First-principles data

Calculations on (111) cleavage through a layer of substitutional Bi on Cu sites in Cu (Fm-3m, no. 225) (1 Bi per primitive in-plane unit cell (planar density 18.09 × 10¹⁴ cm⁻²), electrically neutral cell, fracture plane between layers originally 2.06 Å apart) with r²SCAN+rVV10 on r²SCAN geometries (remark: the same calculation in r2SCAN missed its lab check; the guests by themselves already part the crystal) yield a change in the relaxed work of separation per Bi atom (its segregation energy from the crystal to the new surface, negative if it embrittles) of -0.77 eV and a relative change in the relaxed work of separation (from the pure crystal's) of -59.9 %.